Simulation summary

[r2SCAN+rVV10 on rescaled r2SCAN geometries] Cu in Fm-3m, S migration by the interstitial mechanism (remark: not checked against measurements; the small cell strains the saddle, raising its energy): migration barrier for 3D diffusion without ZPE correction = 0.64 eV, activation energy for three-dimensional migration including r2SCAN zero-point energy = 0.62 eV
[r2SCAN+rVV10 on rescaled r2SCAN geometries] Ta2N in P-31m, F migration by the interstitial mechanism (remark: not checked against measurements; reaching this path from the most stable site may cost more): migration barrier for 3D diffusion without ZPE correction = 1.25 eV, activation energy for three-dimensional migration including r2SCAN zero-point energy = 1.23 eV
[RPBE on rescaled r2SCAN geometries] TiN in Fm3̄m, interstitial chlorine (Clᵢ) diffusion, in its equilibrium configuration Cl kicks out a host N atom and occupies its site (remark: not checked against measurements; the small cell strains the interstitial, raising its energy; the small cell strains the saddle, raising its energy): migration barrier for 3D diffusion without ZPE correction = 2.58 eV, activation energy for three-dimensional migration including r2SCAN zero-point energy = 2.58 eV
[r2SCAN+rVV10 on rescaled r2SCAN geometries] Al₃Sc in Pm3̄m, interstitial carbon (Cᵢ) diffusion (remark: not checked against measurements): migration barrier for 3D diffusion without ZPE correction = 1.97 eV, activation energy for three-dimensional migration including r2SCAN zero-point energy = 1.94 eV
[r²SCAN] Ta in Im3̄m, interstitial chlorine (Clᵢ) diffusion (remark: not checked against measurements): migration barrier for 3D diffusion without ZPE correction = 1.09 eV, ZPE-corrected migration barrier for 3D diffusion = 1.07 eV
[RPBE on rescaled r2SCAN geometries] Ni₃Si in Pm3̄m, interstitial oxygen (Oᵢ) diffusion (remark: not checked against measurements): migration barrier for 3D diffusion without ZPE correction = 0.73 eV, activation energy for three-dimensional migration including r2SCAN zero-point energy = 0.67 eV
[PBEsol on rescaled r2SCAN geometries] Mo in Im3̄m, interstitial phosphorus (Pᵢ) diffusion (remark: not checked against measurements; the barrier differs much at the rougher settings that chose the path): migration barrier for 3D diffusion without ZPE correction = 0.26 eV, activation energy for three-dimensional migration including r2SCAN zero-point energy = 0.23 eV
[r2SCAN+rVV10 on rescaled r2SCAN geometries] IrAl in Pm3̄m, interstitial oxygen (Oᵢ) diffusion (remark: not checked against measurements; the real crystal is probably full of vacancies, unlike this ideal one): migration barrier for 3D diffusion without ZPE correction = 0.24 eV, activation energy for three-dimensional migration including r2SCAN zero-point energy = 0.21 eV
[r2SCAN+rVV10 on rescaled r2SCAN geometries] RuSi in Pm3̄m, interstitial carbon (Cᵢ) diffusion (remark: not checked against measurements): migration barrier for 3D diffusion without ZPE correction = 1.62 eV, activation energy for three-dimensional migration including r2SCAN zero-point energy = 1.59 eV
[PBEsol on rescaled r2SCAN geometries] TiSi₂ in Cmcm, interstitial fluorine (Fᵢ) diffusion (remark: not checked against measurements): migration barrier for 3D diffusion without ZPE correction = 0.58 eV, activation energy for three-dimensional migration including r2SCAN zero-point energy = 0.55 eV
[PBEsol on rescaled r2SCAN geometries] Pt in Fm3̄m, interstitial carbon (Cᵢ) diffusion (remark: the same calculation in r2SCAN missed its lab check on diffusivities; run without spin, though r2SCAN would give the crystal moments): migration barrier for 3D diffusion without ZPE correction = 1.08 eV, activation energy for three-dimensional migration including r2SCAN zero-point energy = 1.05 eV
[r2SCAN on rescaled RPBE geometries] Co in Fm3̄m, interstitial oxygen (Oᵢ) diffusion, spin-polarized, FM order (remark: the same calculation in RPBE missed its lab check on diffusivities; this functional tends to overestimate metals' moments): migration barrier for 3D diffusion without ZPE correction = 1.27 eV, ZPE-corrected 3D migration barrier (ZPE from RPBE) = 1.26 eV
[r2SCAN+rVV10 on rescaled r2SCAN geometries] MoC in P6̄m2, interstitial hydrogen (Hᵢ) diffusion (remark: not checked against measurements; one hop wasn't confirmed by a DFT saddle, so a barrier may be higher): migration barrier for 3D diffusion without ZPE correction = 1.19 eV, activation energy for three-dimensional migration including r2SCAN zero-point energy = 1.21 eV
[r2SCAN+rVV10 on rescaled r2SCAN geometries] Ti₂AlN in P6₃/mmc, interstitial hydrogen (Hᵢ) diffusion (remark: not checked against measurements): migration barrier for 3D diffusion without ZPE correction = 3.01 eV, activation energy for three-dimensional migration including r2SCAN zero-point energy = 3.09 eV
[PBEsol on rescaled r2SCAN geometries] RuAl in Pm3̄m, interstitial argon (Arᵢ) diffusion (remark: not checked against measurements; the small cell strains the interstitial, raising its energy; the small cell strains the saddle, raising its energy; the barrier differs much at the rougher settings that chose the path): migration barrier for 3D diffusion without ZPE correction = 0.12 eV, activation energy for three-dimensional migration including r2SCAN zero-point energy = 0.11 eV
[r²SCAN] NiSi in Pnma, interstitial helium (Heᵢ) diffusion, He kicks out Si and takes its lattice site en route (remark: not checked against measurements): migration barrier for 3D diffusion without ZPE correction = 1.04 eV, ZPE-corrected migration barrier for 3D diffusion = 0.98 eV